First-principles data

A Cl_S center (next to 2 Ta and 1 V) in VMoTa2S8 in Pmm2 (doped with 6.25% chlorine) was studied in HSE06+D3(BJ), where its electronic DOS in a window of about ±0.4 eV centered on the Fermi energy equals 0.118 states/eV per atom, its DOS spin polarization near EF equals -14.36 %, its M_tot per cell equals 3 μB and its max. atomic spin moment ms equals 1.427 μB.